Task: estimate the HSE06-D3(BJ)//r2SCAN+rVV10 result for the reaction Ru(tmm)(CO)3 → Ru(tmm)(CO)2* + CO (Ru(tmm)(CO)3 = tricarbonyl(trimethylenemethane)ruthenium) at a full inhibitor layer of benzoic acid (bound by PhCOOH + OH* → C7H5O2* + H2O; 0.7 per nm²) on methylated amorphous SiO2 as a model for SiOCH, with 2.8 Si–CH3 nm⁻² and 1.4 OH nm⁻² (simulation cell cross-section 1.45 nm²) (remark: not checked against measurements; one patch of a glass that a learned potential made; the slab may have a lower form).
Answer: transition-state energy relative to the separated reactants 1.07 eV, activation barrier relative to the adsorbed state 1.75 eV, shift of the transition-state energy by the inhibitor, inhibited less uninhibited surface, each at its best site -0.09 eV, energy of the adsorbed products relative to the separated reactants 0.63 eV and reaction energy from the separated reactants to the separated products 1.01 eV

Task: estimate the r2SCAN result for a Ga atom (bonded to 4 O; 3.71 Å from the defect) at an O vacancy (charge +2; the missing O was bonded to 2 In, 1 Ga and 1 Zn; nearest metals Zn at 2.5 Å, In at 2.5 Å, Ga at 2.7 Å, In at 2.8 Å and Zn at 3.1 Å) in glassy InGaZnO4 (remark: not checked against measurements; a learned potential made the glass; without the cell's charged background, about 0.2 eV higher per unit of positive charge; with the core hole its sign may differ).
Answer: initial-state Ga 1s core-level shift (CLS) from the mean Ga binding energy in the defect-free film -0.25 eV and initial-state chemical shift of the Ga 1s XPS binding energy from the same atom's defect-free value 0.01 eV

Q: What does r2SCAN+rVV10 give for a freestanding (112)-oriented tetragonal HfO2 (P42/nmc) thin film with a thickness of 8 cation layers (clean slab, indexed to a 3.6 × 3.6 × 5.2 Å bulk cell) (remark: not checked against measurements; it may have no barrier to the lower form; only metastable)?
A: The interplanar spacing of cation planes 7 and 8, indexed from the surface with the higher vacuum energy level is 1.365 Å.

Q: What does optB88-vdW//rev-vdW-DF2 give for the reaction Mo((CH3)3CN)2(N(CH3)2)2(g) + Zn(C2H5)2(g) → Mo(s) + Zn(g) + 2 CH3C(CH2)CH3(g) + 2 C2H4(g) + 4 HCN(g) + 6 H2(g) (remark: this method missed its lab check, putting depositions too far uphill)?
A: The reaction energy (electronic) is 10.78 eV, the Gibbs reaction energy at 200 °C, all gases at 1 bar each is 0.39 eV, the Gibbs reaction energy at 300 °C, all gases at 1 bar each is -1.41 eV and the Gibbs reaction energy at 400 °C, all gases at 1 bar each is -3.22 eV.

Task: estimate the RPBE ΔSCF on r2SCAN+rVV10 geometries result for a Cl atom (bonded to Si, and to Ru of the surface) of intact adsorbed SiH2Cl2 on Ru(0001), with a quarter layer of O in hcp hollows (2×2) (coverage 0.99 per nm²) (remark: not checked against measurements; at best metastable, as a reacted form is lower).
Answer: Cl 2p3/2 XPS chemical shift referenced to Cl bonded to Si in the free SiH2Cl2 molecule after addition of the adsorbate-free surface's work function -1.39 eV